Computed values

Task: estimate the HSE result for PdSnF8 [Imm2].
Answer: volume 14 Å³/atom

Task: estimate the r²SCANh result for Sr2BN2H [Cmcm].
Answer: heat of formation -1.1 eV atom⁻¹

Q: What does r²SCAN+rVV10 give for NbBaS3 [P6_3/mmc]?
A: The theoretical density is 4.66 g/cc, the formation energy with respect to competing phases is -3 meV per atom, the E_coh is 5.41 eV atom⁻¹ and the total DOS at the Fermi energy is 0.26 per eV per atom.

Task: estimate the r²SCAN result for ReW2VB4 [Pmm2].
Answer: theoretical density 13.59 g/cc and total DOS at the Fermi energy 0.49 per eV per atom

Task: estimate the GGA-PBE result for RbIr2O6 [Fd-3m].
Answer: net spin moment 0.1 Bohr magnetons per atom

Q: What does GGA-PBE give for Li4I3Br [I-42m]?
A: The volume is 31 Å³/atom.

Task: estimate the G0W0@HSE06 result for PdRb2S3 [C2/c] (start: HSE06).
Answer: lowest direct HSE06+G0W0 bandgap 2.78 eV and minimum direct gap minus fundamental gap (G0W0 on HSE06) 0.00 eV

Q: What does r²SCAN+rVV10 give for BeTlBr4 [P-3]?
A: The computed minimum direct energy gap is 1.10 eV.

Q: What does HSE give for Hg3Tl2Ge2Se8 [C2]?
A: The computed electronic band gap is 1.7 eV.

Q: What does r²SCAN+U+rVV10 give for MnThI6 [R3]?
A: The theoretical density is 5.28 g/cc and the formation energy with respect to competing phases is 17 meV per atom.

Task: estimate the r²SCAN+rVV10 result for BiBaKCl6 [P31c].
Answer: volume 28 Å³/atom

Task: estimate the r²SCAN+rVV10 result for CoNiKTe2 [I-4m2].
Answer: largest local moment 1.87 μ_B, magnetic polarization J 0.00 T, modulus of the electron spin polarization P(EF) 0.0 % and min(E_non-FM) − EFM -12 meV per magnetic atom

Q: What does GGA-PBE give for TaNbReB [Amm2]?
A: The theoretical density is 14.01 g/cc, the formation energy with respect to competing phases is 45 meV per atom, the E_coh is 7.87 eV atom⁻¹ and the total DOS at the Fermi energy is 0.27 per eV per atom.

Task: estimate the HSEsol result for gallium tantalate [Pbcn].
Answer: volume 10 Å³/atom

Q: What does r²SCAN+U give for VNbF6 [P-1]?
A: The computed minimum direct energy gap is 0.60 eV.

Task: estimate the r²SCAN result for PrSbTe [P4/nmm] (remark: 4f moments left out).
Answer: net spin moment 0.0 Bohr magnetons per atom